First-principles data

- clean (100) surface of TiN, surface Ti atom (bonded to 5 N, and to N of the adsorbate; level with the adsorbate-free surface's top heavy atom; one of 2 alike) beside the adsorbed product of the step Zr(NMe2)4 → Zr(NMe2)3* + NMe2*, 0.86 nm⁻² coverage: RPBE ΔSCF on r2SCAN+rVV10 geometries (remark: its lab check passed, but had no case like this; the program warned about the relaxation's electronic state; its calibration, in a metal, may not carry over; the product may have lower forms) Ti 2p3/2 binding energy (referenced to the Fermi level, calibrated to one measured line) 454.72 eV